Computed values

According to r²SCAN, Ir$_2$Hf$_2$La (space group I4/mmm, #139) has a total magnetic moment per atom of 0.00 Bohr magnetons per atom.
According to r²SCAN, LiLa2RuO6 (space group P21/c) has a total magnetic moment per atom of 0.00 Bohr magnetons per atom.